Calculated properties

With r2SCAN+rVV10, we obtain for Fe8Co2Ni5Pt (I-42m) (middle pair) an electronic density of states near the Fermi level (within about 0.4 eV) of 0.731 states/eV per atom, a spin polarization P close to the Fermi level of -63.13 %, a cell spin magnetic moment of 61.05 μ_B and a maximum spin magnetic moment on a single atom of 3.091 μ_B.

With PBEsol, we obtain for a neutral Ag-site vacancy in BaSrPdAg (F-43m) (32-atom cell, from the pure elements) a formation enthalpy of 0.3 eV.

Calculations on Fe substituting for Mn in CaMnF6 (Fm-3m) (1 in 4) with r2SCAN yield a lattice parameter a of 8.119 Å, a ⟨d_NN⟩ (dopant site, 6-fold coordination) of 1.830 Å and a volume change per atom of 0.439 %.

With r2SCAN, we obtain for the (001) surface of Ti3Cu2O (P4132) (8.3 Å film) a mean NN distance of 2.142 Å, a distance between the top and bottom atomic planes of the slab of 7.458 Å and a minimum distance between any two atoms of 1.895 Å.

Calculations on the (010) surface plane of Sn2BiSbSe5 (Cm) (11.7 Å film) with rVV10 yield an electron affinity (EA) of 3.9 eV.

With mBEEF, we obtain for the (001) surface of InAlTe3 (P21/c) (11.1 Å film) an electron affinity (EA) of 4.4 eV.

Calculations on Si substituting for Ga (site 2 of 2) in Sc3In3Ga2N8 (P2/m) (1 in 4) with HSE06 (remark: doubtful) yield an energy of substitution of 0.6 eV.

Calculations on Ta4Ru3Al (P4/mmm) with r2SCAN yield a formation energy from the elements of -0.3 eV/atom.

Calculations on LaY5AsP5 (P1) with PET-MAD-S 1.6 (machine-learned potential) yield a formation energy from the elements of -1.9 eV/atom.

With HSEsol, we obtain for a neutral V interstitial in W2TiVO8 (Pmm2) (24-atom cell) a cell spin magnetic moment of 8.081 μ_B and a maximum spin magnetic moment on a single atom of 2.364 μ_B.

Calculations on Fe on the B site in c-BN (1 in 27) with HSE06 (remark: doubtful) yield a calculated largest gap near E_F of 2.911 eV. Experiment gives undoped BN (zincblende, F-43m) a band gap of 6.4 eV (300 K, indirect).

With PBEsol, we obtain for a neutral vanadium-site vacancy (site 1 of 2) in WV2IrO8 (Imm2) (36-atom cell) an electronic density of states near the Fermi level (within about 0.4 eV) of 0.395 states/eV per atom, a spin polarization P close to the Fermi level of 14.98 %, a cell spin magnetic moment of 0.773 μ_B and a maximum spin magnetic moment on a single atom of 0.406 μ_B.

With vdW-DF2, we obtain for the (100) surface of CaRuNiGa2 (I-4m2) (8.3 Å film) a calculated electronic band gap of 0.0 eV.

With LDA, we obtain for Ga2Al2B3As7 (I-4m2) (remark: doubtful: it includes the strain energy of another functional's geometry) a formation energy from the elements of -0.1 eV/atom.

Calculations on CdGeTeO6 (P312) with r2SCAN yield a m_h* (harmonic average over directions) of 1.188 m_0.

With HISS, we obtain for the neutral N interstitial in Ca2Ni3CuSi2 (P3m1) (32-atom cell) an electronic density of states near the Fermi level (within about 0.4 eV) of 0.317 states/eV per atom.

Calculations on Re at a substitutional site in fcc Ag (1 in 27) with r2SCAN+rVV10 yield a spin polarization P close to the Fermi level of -25.48 %.

With PET-OMat-S (machine-learned potential), we obtain for the (010) surface plane of Zr2Pt2Ga (C2/c) (8.4 Å film) an E_surf of 1.5 J/m^2.

With PBEsol, we obtain for Cu on the Pt site in Co4Pt4Ni (I4/mmm) (1 in 12) an electronic density of states near the Fermi level (within about 0.4 eV) of 1.070 states/eV per atom, a spin polarization P close to the Fermi level of -45.70 %, a cell spin magnetic moment of 26.55 μ_B and a maximum spin magnetic moment on a single atom of 1.876 μ_B.

Calculations on V6GeAs (Pm-3) with RPA@r2SCAN yield a ΔH_mix relative to V3Ge (Pm-3n) and V3As (Pm-3n) of -5.212 meV atom⁻¹.

Calculations on Rb2TeAt6 (I4/m) with HSE06 yield a calculated largest gap near E_F of 1.665 eV and a calculated energy gap between occupied and unoccupied states of 1.665 eV.

Calculations on SrCe2Au6Ge6 (Fmmm) with PBEsol yield an average volume per atom of 20 Å3/atom.

Calculations on the (100) surface plane of V2AuS4 (Imm2) (4.7 Å film) with PBEsol yield an electron work function of 4.9 eV.

Calculations on Si on the As site in CuGeAsTe (R3m) (1 in 7) with r2SCAN yield a lattice parameter a of 4.081 Å, a lattice constant c of 20.20 Å, a ⟨d_NN⟩ (dopant site, 4-fold coordination) of 2.429 Å and a volume change per atom of -1.104 %.